oxygen vacancy with adjacent nitrogen substitution (2 N for 2 O) close to the interface of amorphous SiO2 on amorphous InGaZnO4 (model 2), within non-crystalline InGaZnO4, 6.6 Å from interface no. 1 by DFT-HSE06 (remark: one site in one model; the glass itself may hold the carrier; the defect moves or rebonds away from this site; includes a wider rearrangement of the stack; an unsure charge correction; this method missed its lab check) => thermodynamic transition level ε(+4/+3) relative to the valence band maximum of amorphous InGaZnO4 2.00 eV, thermodynamic transition level ε(+4/+2) relative to the valence band maximum of amorphous InGaZnO4 2.01 eV